Task: estimate the r²SCAN result for BaAuZnGa2 in I-4m2.
Answer: elastic constant (C11) 100 GPa, elastic constant (C12) 25.1 GPa, elastic constant (C13) 53.0 GPa, elastic constant (C33) 71.1 GPa, elastic constant (C44) 23.5 GPa and elastic constant (C66) 17.1 GPa